Simulation summary

compound & space group & theory & ΔH$_f$ [eV/atom] \\
\hline
Sc$_3$GeN$_2$ & P6$_3$/mmc & r2SCAN+rVV10 & -1.77 \\
Cd$_2$MnTe$_3$ & P3m1 & r2SCAN+rVV10 & -0.52 \\
ScCoSn & Pnma & r2SCAN & -0.45 \\
Ba$_3$Ti$_3$O$_8$ & C2/m & r2SCAN & -3.24 \\